First-principles data

Ni2AuCuCo in P4mm, #99, m/n superlattice, m = 1, n = 1 by MACE-MPA-0 (machine-learned potential) -> mean atomic volume 13 A^3/atom
Zn2SiGeP2Sb2 in P1, #1, m/n superlattice, m = 3, n = 3 by PBEsol -> mean atomic volume 23 A^3/atom
PtCsFrH2 in I4mm, #107, m/n superlattice, m = 1, n = 1 by PBEsol -> mean atomic volume 25 A^3/atom
Rh2IrCoMo2Ta2 in Pmmm, #47, m/n superlattice, m = 1, n = 1 by r2SCAN -> mean atomic volume 15 A^3/atom